## Sb16Te3 (space group R-3m)
r2SCAN+rVV10 results
antimony 5s density of states at the Fermi energy per eV per antimony atom: 0.006
antimony 5p density of states at the Fermi energy per eV per antimony atom: 0.041
tellurium 5s density of states at the Fermi energy per eV per tellurium atom: 0.008
tellurium 5p density of states at the Fermi energy per eV per tellurium atom: 0.038

## TaCoGa5 (space group P4/mmm)
r2SCAN results
tantalum 5d density of states at the Fermi energy per eV per tantalum atom: 0.89
cobalt 3d density of states at the Fermi energy per eV per cobalt atom: 0.44
gallium 4s density of states at the Fermi energy per eV per gallium atom: 0.049
gallium 4p density of states at the Fermi energy per eV per gallium atom: 0.17

## La2Mg6Si3 (space group P-62m)
r2SCAN results
lanthanum 5d density of states at the Fermi energy per eV per lanthanum atom: 0.25
lanthanum 4f density of states at the Fermi energy per eV per lanthanum atom: 0.030
silicon 3p density of states at the Fermi energy per eV per silicon atom: 0.066

## Gd3ScO (space group Pm-3m)
r2SCAN results
gadolinium 5d density of states at the Fermi energy per eV per gadolinium atom: 0.91
gadolinium 4f density of states at the Fermi energy per eV per gadolinium atom: 0.053
scandium 3d density of states at the Fermi energy per eV per scandium atom: 1.33
oxygen 2p density of states at the Fermi energy per eV per oxygen atom: 0.053

## Nb4SnC2Bi (space group P-6m2)
r2SCAN results
niobium 4d density of states at the Fermi energy per eV per niobium atom: 0.75
tin 5s density of states at the Fermi energy per eV per tin atom: 0.033
tin 5p density of states at the Fermi energy per eV per tin atom: 0.19
carbon 2p density of states at the Fermi energy per eV per carbon atom: 0.080
bismuth 6s density of states at the Fermi energy per eV per bismuth atom: 0.029
bismuth 6p density of states at the Fermi energy per eV per bismuth atom: 0.19

## LaYAl2 (space group Amm2)
r2SCAN results
lanthanum 5d density of states at the Fermi energy per eV per lanthanum atom: 0.86
lanthanum 4f density of states at the Fermi energy per eV per lanthanum atom: 0.053
yttrium 4d density of states at the Fermi energy per eV per yttrium atom: 0.86
aluminum 3p density of states at the Fermi energy per eV per aluminum atom: 0.41

## SrY2Mg9 (space group R-3m)
r2SCAN results
strontium 4d density of states at the Fermi energy per eV per strontium atom: 1.00
yttrium 4d density of states at the Fermi energy per eV per yttrium atom: 1.93

## SrCu3Au2 (space group P6/mmm)
r2SCAN results
strontium 4d density of states at the Fermi energy per eV per strontium atom: 0.52
copper 3d density of states at the Fermi energy per eV per copper atom: 0.12
gold 5d density of states at the Fermi energy per eV per gold atom: 0.062

## Sc4Fe7Ge6 (space group Im-3m)
r2SCAN results
scandium 3d density of states at the Fermi energy per eV per scandium atom: 0.43
iron 3d density of states at the Fermi energy per eV per iron atom: 0.92
germanium 4s density of states at the Fermi energy per eV per germanium atom: 0.030
germanium 4p density of states at the Fermi energy per eV per germanium atom: 0.20

## V4Al3 (space group I4/mmm)
r2SCAN results
vanadium 3d density of states at the Fermi energy per eV per vanadium atom: 0.75
aluminum 3p density of states at the Fermi energy per eV per aluminum atom: 0.12

## Ra3GaN3 (space group P6_3/m)
r2SCAN+rVV10 results
radium 6d density of states at the Fermi energy per eV per radium atom: 0.003
gallium 4s density of states at the Fermi energy per eV per gallium atom: 0.00
gallium 4p density of states at the Fermi energy per eV per gallium atom: 0.00
nitrogen 2p density of states at the Fermi energy per eV per nitrogen atom: 0.045

## Hf3Ru3GeAs2 (space group P-62m)
r2SCAN results
hafnium 5d density of states at the Fermi energy per eV per hafnium atom: 0.57
ruthenium 4d density of states at the Fermi energy per eV per ruthenium atom: 0.56
germanium 4s density of states at the Fermi energy per eV per germanium atom: 0.009
germanium 4p density of states at the Fermi energy per eV per germanium atom: 0.21
arsenic 4s density of states at the Fermi energy per eV per arsenic atom: 0.016
arsenic 4p density of states at the Fermi energy per eV per arsenic atom: 0.073